First-principles data

| Compound | Space group | Functional | Remark | Result |
|---|---|---|---|---|
| cesium tetrafluoroaurate | P4/mmm, tetragonal | r2SCAN | - | DOS within ~0.2 eV of EF 0.154 states/eV per atom |
| oxygen | Cmcm, orthorhombic | HLE17 | - | median energy of optical transitions 2.488 eV |
| Cu₄Zr₆LuY | I4mm, tetragonal | MACE-MPA-0 (machine-learned potential) | - | lowest q = 0 optical phonon frequency ν_opt (minus sign if imaginary) 42.45 cm⁻¹ |
| SnPt₆Ta | P4/mmm, tetragonal | PET-OMat-S (machine-learned potential) | without LO-TO splitting | ω_max(Γ) 169 cm⁻¹ |